compound; symmetry; case; theory; substitution energy E_sub [eV]
monoclinic SnGa2Mg3O8; Cm; Al substituting for Mg (site 1 of 3), 1 in 6; r²SCAN+D3(BJ); -0.04
CdHgS2; Pna21; Se substituting for S (site 2 of 2), 1 in 16; MACE-MPA-0 (machine-learned potential); -0.05